r²SCAN with spin–orbit coupling + Boltzmann transport with a constant mean free path predicts that beta-SrSi<sub>2</sub> (DFT-r2SCAN optimised crystal structure) (remark: the same calculation in r2SCAN missed its lab check; a component's sign depends on the scattering that is assumed) has an ordinary R<sub>H</sub> at 295 K (H ∥ a, low-field limit, negative if electron-like) of 1.93 ×10⁻¹⁰ m³/C, a low-field ordinary R<sub>H</sub> (295 K, H ∥ c) of -1.16 ×10⁻¹⁰ m³/C and a 295 K ordinary Hall coeff. (low field, avg. over directions, − for electrons, + for holes) of 0.898 ×10⁻¹⁰ m³/C.

r²SCAN with spin–orbit coupling + Boltzmann transport with a constant mean free path gives KHg in P-1 (r2SCAN-relaxed structure, a < b < c) (remark: the same calculation in r2SCAN missed its lab check; a component's sign depends on the scattering that is assumed; so anisotropic that a polycrystal's value can lie far from the mean) a 295 K ordinary Hall coeff. (low field, avg. over directions, − for electrons, + for holes) of 1.98 ×10⁻¹⁰ m³/C.